Formula & Symmetry & System & Method & Remark & Result \\
\hline
Fe$_{6}$PdPt$_{3}$Ni$_{4}$ & P1 & - & EAM (force field) & - & transverse speed of sound in a polycrystal 1.871 km/s; elastic Debye temperature 275.3 K \\
CaC$_{12}$ & P6/mmm & freestanding sheet, 3 layers thick & vdW-DF-C09 & - & work function 3.78 eV \\
Nb$_{3}$In(110) surface & P4/mmm & 9.6 Å thick film & HSE12s & - & work function 4.71 eV \\
MgNi$_{2}$Al(110) surface & P4/mmm & 4.1 Å thick film & DFT-r2SCAN & - & work function 4.15 eV \\
molybdenum monoboride (MoB) & C2/c & substitutional Pt impurity at the Mo site, 1/14 substitution & MACE-MPA-0 (machine-learned potential) & - & substitution energy 1.89 eV \\
Ge$_{4}$Sn$_{4}$Se$_{3}$STe$_{4}$ & Pm & - & DFT-PBEsol & - & density 6.157 g/cm³; mean distance to the nearest neighbour 2.831 Å; lattice constant a 7.216 Å; lattice constant b 4.164 Å; lattice constant c 14.07 Å; β of the conventional cell 99.84 ° \\
Al4InP2Sb3 & Imm2 & - & DFT-r2SCAN & - & hole mass (harmonic mean over directions) 0.232 m_e; energy of mixing from In5P2Sb3 and Al5P2Sb3 in the Imm2 structure 13.26 meV/atom \\
HfZr$_{4}$Zn & P4/mmm & - & MACE-MPA-0 (machine-learned potential) & - & energy of formation -0.07 eV/atom \\
Sc$_{5}$RhIn$_{4}$(110) surface & P4/mmm & 8.9 Å thick film & DFT (LDA) & doubtful & density of states within about 0.2 eV of the Fermi level 0.914 states/eV per atom \\
Ca$_{9}$Ag$_{18}$CdGa$_{17}$ & I4mm & - & DFT-r2SCAN & - & lattice constant a 13.23 Å; lattice constant c 10.63 Å \\
Zn2VO4 & Imma & Li substituting for Zn (4-fold site), 1 in 8 & r2SCAN+D3(BJ)-ATM & - & substitution energy -0.73 eV \\
CaNiCN(100) surface & P4/nmm & 10.3 Å thick film & DFT-HSE06 & doubtful: it includes the strain energy of another functional's geometry & surface energy 1.36 J/m2 \\
CoPdNi2 & P4/mmm & - & vdW-DF2 & - & net moment 0.76 μB/atom \\
ZrIBr$_{2}$ & Cmcm & - & DFT (LDA) & - & density of states within about 0.4 eV of the Fermi level 0.690 states/eV per atom \\
IrRhPd & P-3m1 & (10-10) surface, 7.0 Å film & r2SCAN+SOC & - & density of states within about 0.2 eV of the Fermi level 1.411 states/eV per atom \\
Zr$_{6}$AuSn & Pm$\bar{3}$ & neutral Zr-site vacancy, pure-element reservoirs, 32-atom supercell & DFT-PBEsol & - & defect formation energy 2.59 eV \\
IrRh$_{2}$Ni$_{5}$ & I4/mmm & substitutional Ru impurity at the Ir site, 1/4 substitution & DFT-r2SCAN & - & density of states within about 0.4 eV of the Fermi level 1.212 states/eV per atom; spin polarisation near the Fermi level -38.30 %; net spin moment of the cell 23.84 μB; largest spin moment on one atom 0.946 μB \\
CaRhSiN & P4/nmm & neutral N-on-Si antisite defect, pure-element reservoirs, 32-atom supercell & DFT-HSE06 & doubtful: it includes the strain energy of another functional's geometry & defect formation energy 4.07 eV \\
Heusler HoAu$_{2}$In & - & - & DFT-PBEsol & - & calculated band gap 0.00 eV \\
CrFeCoGa(110) surface & F$\bar{4}$3m & 8.0 Å thick film & HISS & - & density of states within about 0.2 eV of the Fermi level 0.220 states/eV per atom; spin polarisation near the Fermi level 22.50 %; largest spin moment on one atom 3.660 μB \\
Mg$_{2}$LaSi$_{2}$ & I4/mmm & - & DFT-r2SCAN & - & lattice constant a 4.338 Å; lattice constant c 11.49 Å \\
cubic gallium(III) arsenide & - & substitutional W impurity at the Ga site, 1/16 substitution & MS1 & - & net spin moment of the cell 1 μB; largest spin moment on one atom 0.623 μB \\
Fe$_{6}$Ga(0001) surface & R$\bar{3}$m & 11.4 Å thick film & PET-OMat-S (machine-learned potential) & - & surface energy 2.86 J/m2 \\
Th$_{2}$N$_{2}$S & P$\bar{3}$m1 & - & DFT-HSE06 & - & calculated smallest direct gap 2.591 eV \\